Simulation summary

crystal  space group  system  functional  remark  defect formation energy [eV]
tetragonal Ni$_{14}$CrNb  No. 123  neutral missing Ni atom (V$_\text{Ni}$) (site 2 of 5), 32-site supercell, all Δμ = 0 relative to the elemental phases  r2SCAN  doubtful  1.1
Fe2Pt2PdNi3  P4mm  neutral Ni vacancy (next to 4 Fe, 4 Ni and 4 Pt), 32-atom cell, from the pure elements  r2SCAN  doubtful: it includes the strain energy of another functional's geometry  1.6
cubic CuCo$_{4}$Ta  No. 216  neutral Cu-on-Co antisite defect (Cu$_\text{Co}$), 24-site supercell, all Δμ = 0 relative to the elemental phases  HSE06  doubtful: it includes the strain energy of another functional's geometry  0.3
monoclinic ordered MoSi$_{0.5}$Ge$_{1.5}$  No. 8  neutral missing Si atom (V$_\text{Si}$), 36-site supercell, all Δμ = 0 relative to the elemental phases  LDA  doubtful: it includes the strain energy of another functional's geometry  2.5
FeCoPd2  I4/mmm  neutral Co-on-Fe antisite, 32-atom cell, from the pure elements  PBEsol  -  0.4
rhombohedral ordered Ba$_{0.8}$Sr$_{0.2}$Te  No. 166  neutral Sr-on-Ba antisite defect (Sr$_\text{Ba}$) (site 2 of 2), 30-site supercell, all Δμ = 0 relative to the elemental phases  HSE06  doubtful: it includes the strain energy of another functional's geometry  0.3
tetragonal Ga$_{2}$NiPtSr  No. 129  neutral Sr interstitial (Sr$_\text{i}$), 30-site supercell, all Δμ = 0 relative to the elemental phases  r2SCAN  -  3.5
ZnSn2  Fm-3m  neutral Sn interstitial, 24-atom cell, Sn-rich  HSE06  doubtful: it includes the strain energy of another functional's geometry  1.9
cubic Zn$_{4}$RhSc  No. 216  neutral Zn-on-Rh antisite defect (Zn$_\text{Rh}$), 24-site supercell, all Δμ = 0 relative to the elemental phases  r²SCAN+D3(BJ)-ATM  -  3.0
trigonal NbTaCN  No. 156  neutral missing Ta atom (V$_\text{Ta}$) (next to 3 C and 3 N), 48-site supercell, all Δμ = 0 relative to the elemental phases  r2SCAN  -  3.4
tetragonal Na$_{2}$K$_{2}$SSe  No. 99  neutral K interstitial (K$_\text{i}$), 24-site supercell, all Δμ = 0 relative to the elemental phases  PET-OMat-S (machine-learned potential)  -  1.6
trigonal Bi$_{2}$ZnZr$_{3}$Hf$_{3}$  No. 157  neutral Hf-on-Bi antisite defect (Hf$_\text{Bi}$), 27-site supercell, all Δμ = 0 relative to the elemental phases  HSE06  doubtful: it includes the strain energy of another functional's geometry  2.9
cubic Al$_{3}$Np  No. 221  neutral interstitial B (B$_\text{i}$), supercell of 32 atoms, under aluminum-rich conditions  PET-OMat-S (machine-learned potential)  not the ground state  0.6
orthorhombic Sn$_{2}$CaS$_{4}$  No. 40  neutral Sn-on-S antisite defect (Sn$_\text{S}$) (4-fold site), 28-site supercell, all Δμ = 0 relative to the elemental phases  HSE06  -  2.4
monoclinic Al$_{2}$GaIn$_{3}$P$_{6}$  No. 6  neutral missing P atom (V$_\text{P}$) (site 2 of 6), 24-site supercell, all Δμ = 0 relative to the elemental phases  PBEsol  -  2.7
BaPbO3  Imma  neutral Cu interstitial, 30-atom cell, from the pure elements  r2SCAN  -  1.7